DFT results

At the GGA-PBEsol level, SrIrNiBiSb (P4/nmm) shows a calculated band gap of 0.00 eV.
According to M06-SX, MgAg2ZrSe4 (No. 82) (+1.2% (001) biaxial strain) has a calculated band gap of 2.95 eV.
According to WC, TaCo2Ni (No. 119) (shear strain of +4.5% between the [100] and [001] directions) has a calculated band gap of 0.00 eV.
According to HISS+SOC, BaSrCo2Rh4In8 (P2/m) has a calculated band gap of 0.00 eV.
According to MGGAC, KPbCoH6 (No. 8) has a calculated band gap of 2.10 eV.
According to GGA-PBEsol, a 2D slab of SnGeSe4 has a calculated band gap of 0.21 eV.
At the HSE level, Ba2SrTlO (P4/mmm) shows a calculated band gap of 0.00 eV.
At the HSE level, SrAgAl (P-62m) (on the lattice of SrAgIn) shows a calculated band gap of 0.00 eV.
According to GGA-PBEsol, Ca3TiAl2O9 (P-3m1) has a calculated band gap of 0.00 eV.
At the optB86b-vdW level, C3H3N7S3 (No. 2) shows a calculated band gap of 0.82 eV.
At the LDA level, In4GaP4Bi (No. 160) shows a calculated band gap of 0.00 eV.
According to HSE, CuYS2 (P-4m2) has a calculated band gap of 2.50 eV.